DFT results

Task: estimate the WC result for a Ge_In center in a sheet of In1 O3 Sb1 (substitution level 1/6).
Answer: valence band maximum below the vacuum level 3.2 eV